bare copper(111), tricarbonyl(trimethylenemethane)ruthenium adsorbed on a full inhibitor layer of 1-hexene (bound by BuCHCH2 → C6H11* + ½ H2; 2.7 per nm²), cell footprint 1.48 nm² / r2SCAN+rVV10 / shortest distance from the molecule's O to the surface's Cu: 3.33 Å / height of the precursor's Ru above the undisturbed layer's top heavy atom: 0.9 Å / net Bader charge of the adsorbed molecule: -0.03 e